First-principles data

α-quartz SiO2, H at an interstitial site complexed with a vacancy on the Si sublattice, lowest formation energy configuration for each q; DD-r2SCAN (remark: the supercell may bias an open shell's anisotropy; depends on the cell's size; not checked against measurements); lowest principal value of the elastic dipole tensor for q = +1, EF = E_VBM (positive = expansive) -24.6 eV; middle principal elastic dipole moment at charge +1, Fermi level at VBM (sign convention: positive expands the crystal) 2.9 eV; maximum principal elastic dipole, charge +1, EF − E_VBM = 0 (positive for expansion) 14.2 eV
4H-SiC, N at the C position complexed with B at the Si position, lowest formation energy configuration for each q; r²SCAN (remark: not checked against measurements); lowest eigenvalue of the elastic dipole tensor in charge state 0 (positive for lattice expansion) -14.8 eV; middle principal value of the elastic dipole tensor Pij at q = 0 (positive = expands the crystal) -14.8 eV; elastic dipole tensor, max. principal value (q = 0, > 0 for expansion) -0.3 eV
C-type Y2O3, Si at the Y position complexed with Hf at the Y position, lowest formation energy configuration for each q; DD-r2SCAN (remark: not checked against measurements); lowest eigenvalue of the elastic dipole tensor in charge state 0 (positive for lattice expansion) -18.6 eV; middle principal value of the elastic dipole tensor Pij at q = 0 (positive = expands the crystal) -12.3 eV; elastic dipole tensor, max. principal value (q = 0, > 0 for expansion) 0.8 eV
GaN (gallium nitride), S at the N position complexed with Ca at the Ga position, lowest formation energy configuration for each q; r²SCAN (remark: not checked against measurements); lowest principal value of the elastic dipole tensor for q = +1, EF = E_VBM (positive = expansive) 20.2 eV; middle principal elastic dipole moment at charge +1, Fermi level at VBM (sign convention: positive expands the crystal) 31.0 eV; maximum principal elastic dipole, charge +1, EF − E_VBM = 0 (positive for expansion) 31.7 eV